PBE0-D3(BJ) run on gaseous PtCl2(PMe3)2 finished: d(Pt-Cl), centre to ligand = 2.309 Å, d(Pt-P), centre to ligand = 2.292 Å, IAO net atomic charge on the central platinum atom = 0.33 e, q_Bader(Pt), central atom = 0.21 e
ωB97X-D3(BJ) run on ligand redistribution Pt(CH₃)₂(CO)₂(g) + AlCl₃(g) → Pt(CH₃)Cl(CO)₂(g) + Al(CH₃)Cl₂(g) finished: length of the newly formed Pt–Cl bond in the first product = 2.30 Å, MBO of the newly formed Pt–Cl bond in product 1 = 0.77, first product's Hirshfeld charge on platinum = 0.30 e, newly formed Al–C bond distance in product 2 = 1.93 Å, Mayer bond order of the second product's new aluminum–carbon bond = 1.13, q(Al) (Hirshfeld, second product) = 0.56 e
PBE0-D3(BJ) run on gaseous PtCl2(tmeda), tmeda: tetramethylethylenediamine finished: d(Pt-Cl), centre to ligand = 2.276 Å, d(Pt-N), centre to ligand = 2.089 Å, IAO net atomic charge on the central platinum atom = 0.53 e, q_Bader(Pt), central atom = 0.61 e